Calculated properties

chlorine-passivated Si0.5Ge0.5(100)-2×1 surface with a single Cl bonded to every dimer atom, etch step (*Si)2SiCl2 + HCl(g) → (*Si)SiCl3 + *SiH (HCl breaking the Si-Si back bond; once the site has reacted with 1 HCl), reacting Si initially bonded to two Cl (2.06, 2.07 Å) and two Si (2.36, 2.38 Å), breaking the 2.38 Å bond, cell area 1.22 nm²; HSE06-D3(BJ)//r2SCAN+rVV10 with a ωB97M-V cluster correction (remark: not checked against measurements; includes the strain of a crowded layer; one random arrangement of the alloy); initial-state adsorption energy Ead (negative for binding) -0.17 eV
OH-terminated α-cristobalite SiO2(101) with 4.9 OH nm⁻² as single silanols, reaction O-SiMeCl2* + NH3 → O-SiMeCl(NH2)* + HCl (co-reactant's ligand exchange; following O-H* + SiMeCl3 → O-SiMeCl2* + HCl; the grafted Si is bonded to one O of the surface), periodic cell with a 1.63 nm² cross section; rev-vdW-DF2//r2SCAN+rVV10 (remark: not checked against measurements); reactant Ead (negative for exothermic adsorption) -0.74 eV; reaction energy from separated reactants to separated products 0.14 eV; reaction energy from separated reactants to separated products at the most favorable site found 0.09 eV; relative energy of the adsorbed product state before desorption (separated reactants = 0) -0.30 eV; energy cost of releasing the product molecule from the surface into the gas phase 0.44 eV
F/Ge(100)-(2×1) with F-Ge-Ge-F dimers, etch step (*Ge)2(*GeF)GeF + Cl2(g) → (*Ge)2GeClF + *GeClF (Cl2 breaking the Ge-Ge dimer bond), periodic slab with a lateral area of 1.28 nm²; HSE06-D3(BJ)//r2SCAN+rVV10 (remark: not checked against measurements); initial-state adsorption energy Ead (negative for binding) -0.21 eV; reaction energy ΔEr (product relative to isolated reactants) -3.30 eV
monoclinic-phase ZrO2(-111) after hydroxylation, with 2.3 nm⁻² terminal OH, 2.3 nm⁻² bridging OH and 2.3 nm⁻² H2O, etch step HF(g) → F (on 1 Zr) + H (on 1 O) (HF splitting its H-F bond, starting over Zr and O), periodic slab with a lateral area of 1.33 nm²; r2SCAN+rVV10 (remark: not checked against measurements); initial-state adsorption energy Ead (negative for binding) -0.82 eV; reaction energy ΔEr (product relative to isolated reactants) -1.63 eV; ΔE of the same dissociation, separated reactants to lowest-energy product found, bonding not necessarily as in the equation -1.70 eV
hydroxyl-covered α-Al2O3(0001) surface bearing 15.3 bridging OH groups nm⁻², reaction Co(CO)3(NO) → Co(CO)2(NO)* + CO (neutral ligand's displacement), 1.37 nm² slab cell; rev-vdW-DF2//r2SCAN+rVV10 (remark: not checked against measurements); pre-reaction adsorption energy, negative when bound -0.38 eV; reaction energy from separated reactants to separated products 0.56 eV; reaction energy at the most stable site found, from separated reactants to separated products 0.52 eV; energy change from separated reactants to products still adsorbed on the surface 0.35 eV; E_des (product) 0.21 eV
hydroxylated bixbyite In2O3(111), with 3.4 bridging OH per nm², reaction O-H* + SiH2Cl2 → O-SiH2Cl* + HCl (first ligand exchange), periodic cell with a 1.78 nm² cross section; r2SCAN+rVV10 (remark: not checked against measurements; includes a rearrangement of the surface); reactant Ead (negative for exothermic adsorption) -1.68 eV
H/Ge(001)-(2×1), H-covered everywhere but the reaction site, reaction SiHCl3(g) → SiHCl2* + Cl* (dissociative adsorption; SiHCl2 goes to the Ge atom and Cl to the Sn atom) at the two atoms of one dimer (bare Ge and bare Sn), 2.56 nm² slab cell; r2SCAN+rVV10 (remark: not checked against measurements); pre-reaction adsorption energy, negative when bound -0.44 eV; ΔE_rxn from the separated reactants to the product -1.50 eV
slab of Si(110) whose top-layer atoms are each capped with one F, etch step (*Si)(*SiF)2SiF + HCl(g) → (*Si)(*SiF)SiClF + *SiHF (HCl breaking the Si-Si chain bond), periodic slab with a lateral area of 1.25 nm²; RPBE//r2SCAN+rVV10 (remark: not checked against measurements); initial-state adsorption energy Ead (negative for binding) 0.14 eV; reaction energy ΔEr (product relative to isolated reactants) 0.97 eV
diamond(001)-2×1 with H on all other surface sites, reaction PH3(g) → PH2* + H* (dissociative adsorption) at the two atoms of one dimer (bare C and bare C), 1.01 nm² slab cell; HSE06-D3(BJ)//r2SCAN+rVV10 with a CCSD(T) cluster correction (remark: not checked against measurements); pre-reaction adsorption energy, negative when bound -0.25 eV; ΔE_rxn from the separated reactants to the product -3.17 eV
clean InAs(001)-(2×4)β2, reaction In(CH3)3(g) → In(CH3)2* + CH3* (dissociative adsorption) at the two atoms of one dimer (bare As and bare As), one of the top dimers, in-plane cell area 2.96 nm²; HSE06-D3(BJ)//r2SCAN+rVV10 (remark: not checked against measurements); pre-reaction adsorption energy, negative when bound -0.91 eV; ΔE_rxn from the separated reactants to the product -1.84 eV
Cl-terminated (-111) surface of monoclinic HfO2 with 9.2 Cl atoms per nm², ligand transfer Cl* + HI → I* + HCl, which hands I to a top Hf atom (originally bonded to 4 O and 3 Cl), lateral cell area of 1.31 nm²; r2SCAN+rVV10 (remark: not checked against measurements; includes the strain of a crowded layer); binding energy of the reactant on the surface before reaction (negative if bound) -0.26 eV; energy change of reaction at infinite separation of reactants and products, using the lowest-energy form of the surface found 0.28 eV
(0001) surface of β-Si3N4 terminated by Cl (6.0 nm⁻²) and NH (6.0 nm⁻²), etch step (*N)2(*NH)SiCl + HF(g) → (*N)(*NH)SiClF + *NH (HF breaking the Si-N back bond (to *N)), periodic slab with a lateral area of 1.50 nm²; HSE06-D3(BJ)//r2SCAN+rVV10 with a CCSD(T) cluster correction (remark: not checked against measurements); initial-state adsorption energy Ead (negative for binding) -0.14 eV; reaction energy ΔEr (product relative to isolated reactants) 0.21 eV
clean GaAs(110), reaction Mg(C5H5)2(g) → MgC5H5* + C5H5* (dissociative adsorption; MgC5H5 goes to the Ga atom and C5H5 to the As atom) at two top atoms that face each other across a trough (bare Ga and bare As), 1.35 nm² cell; RPBE//r2SCAN+rVV10 (remark: not checked against measurements); pre-reaction adsorption energy, negative when bound 0.43 eV; ΔE_rxn from the separated reactants to the product 1.99 eV
amorphous AlF3, ligand transfer F* + B(CH3)3 → CH3* + BF(CH3)2, which hands CH3 to a top Al atom (originally bonded to 5 F), 1.39 nm² cell; rev-vdW-DF2//r2SCAN+rVV10 (remark: not checked against measurements; one site of one small amorphous model); binding energy of the reactant on the surface before reaction (negative if bound) -0.49 eV; reaction energy from the separated reactants to the separated products 0.24 eV; reaction energy with products still adsorbed, relative to the separated reactants -0.09 eV; reaction energy of the product desorption step 0.33 eV
clean GaSb (110) facet, reaction AsH3(g) → AsH2* + H* (dissociative adsorption; AsH2 goes to the Ga atom and H to the Sb atom) at two bonded surface atoms (bare Ga and bare Sb), 1.58 nm² slab cell; r2SCAN+rVV10 (remark: not checked against measurements); pre-reaction adsorption energy, negative when bound -0.63 eV; ΔE_rxn from the separated reactants to the product -0.23 eV
bare (110) surface of rutile TiO2, ligand transfer O* + Hacnac → O-H* + acnac* (acnac = 4-iminopent-2-en-2-olate), which hands acnac to a top Ti atom (originally bonded to 5 O), lateral cell area of 1.15 nm²; rev-vdW-DF2//r2SCAN+rVV10 (remark: not checked against measurements; sensitive to the slab's thickness); binding energy of the reactant on the surface before reaction (negative if bound) -1.78 eV; ΔE from the separated reactants to the product -1.42 eV
bare bixbyite Sc2O3(111) surface, ligand transfer O* + Hacac → O-H* + acac*, which hands acac to a top Sc atom (originally bonded to 5 O), lateral cell area of 1.67 nm²; ωB97M-V//r2SCAN+rVV10 (remark: not checked against measurements); binding energy of the reactant on the surface before reaction (negative if bound) -1.69 eV; ΔE from the separated reactants to the product -2.41 eV; reaction energy relative to the separated reactants, surface in its most stable configuration found -2.72 eV
LaF3(0001) facet, ligand transfer F* + CCl4 → Cl* + CFCl3, which hands Cl to a top La atom (originally bonded to 9 F), lateral cell area of 1.33 nm²; rev-vdW-DF2//r2SCAN+rVV10 (remark: not checked against measurements); binding energy of the reactant on the surface before reaction (negative if bound) -0.44 eV
clean (110) AlAs, reaction Sb(CH3)3(g) → Sb(CH3)2* + CH3* (dissociative adsorption; Sb(CH3)2 goes to the As atom and CH3 to the Al atom) at two bonded surface atoms (bare Al and bare As), periodic cell with a 1.36 nm² cross section; HSE06-D3(BJ)//r2SCAN+rVV10 (remark: not checked against measurements); reactant Ead (negative for exothermic adsorption) -1.54 eV; ΔE_rxn (separated reactants → product) -2.00 eV
hydroxylated wurtzite ZnO(0001), OH_br density = 5.6 nm⁻² (br = bridging), reaction O-ZnMe* + H2O → O-Zn(OH)* + CH4 (co-reactant's ligand exchange; following O-H* + ZnMe2 → O-ZnMe* + CH4; the grafted Zn is bonded to one O and one OH of the surface), 1.08 nm² slab cell; r2SCAN+rVV10 (remark: not checked against measurements; the polar slab has an unscreened field); pre-reaction adsorption energy, negative when bound -1.22 eV; reaction energy from separated reactants to separated products -0.93 eV; energy change from separated reactants to products still adsorbed on the surface -1.11 eV; E_des (product) 0.18 eV
clean InN(000-1)-(2×2) with In adatoms, reaction NH3(g) → NH2* + H* (dissociative adsorption; NH2 goes to the In adatom and H to the N rest atom) at an adatom and the nearest rest atom (bare In and bare N), 1.30 nm² slab cell; r2SCAN+rVV10 (remark: not checked against measurements); pre-reaction adsorption energy, negative when bound -1.18 eV; ΔE_rxn from the separated reactants to the product -2.45 eV
CuCl(110) facet, ligand transfer Cl* + HCOOH → HCOO* + HCl, which hands HCOO to a top Cu atom (originally bonded to 3 Cl), lateral cell area of 1.60 nm²; rev-vdW-DF2//r2SCAN+rVV10 (remark: not checked against measurements; the whole slab distorted, so it may not be the real surface); binding energy of the reactant on the surface before reaction (negative if bound) -0.53 eV; reaction energy from the separated reactants to the separated products 0.54 eV; reaction energy with products still adsorbed, relative to the separated reactants 0.32 eV; reaction energy of the product desorption step 0.23 eV